First-principles data

At the HSE06 level, V(O)–Zn(Sn) in rutile stannic oxide [#136] (charge +1, spin 1/2, about Cs symmetry, nucleus: Sn with 6 O at 2.01 to 2.08 Å, 4.72 Å from the atom with the most spin) (remark: the isotropic part lacks core polarization) shows an isotropic ¹¹⁹Sn hyperfine coupling constant A_iso of 12.8 MHz and an axial component b of the tin-119 hyperfine tensor (A∥ = A_iso + 2b) of 0.31 MHz.